First-principles data

| crystal | system | theory | remark | result |
|---|---|---|---|---|
| substitutional N on the O site near the interface of Al2O3 on Al0.25Ga0.75N(0001) | a-Al2O3/Al0.25Ga0.75N(000-1) N-face, interface 2, 2.9 Å into the a-Al2O3, site bonded to 3 Al | hybrid DFT (HSE06) | one site in one model; this method missed its lab check | 14N isotropic hyperfine interaction at the main spin-bearing atom, charge state 0 31.4 MHz |
| N-on-O substitutional defect near the amorphous Al2O3/amorphous InGaZn4O7 heterointerface | d = 6.4 Å from interface 1 into a-InGaZn4O7, first shell 1 Ga / 1 In / 2 Zn | hybrid DFT (HSE06) | one site in one model; this method missed its lab check | 14N isotropic hyperfine interaction at the main spin-bearing atom, charge state +2 38.5 MHz |
| a Ga vacancy near the interface of SiO2 on the polar faces of GaN | 0.6 Å into the GaN from interface 1, the Ga face, (0001), of GaN against SiO2, at a site bonded to 3 N + 1 O | hybrid DFT (HSE06) | one site in one model; this method missed its lab check | 14N isotropic hyperfine interaction at the main spin-bearing atom, charge state +4 34.5 MHz |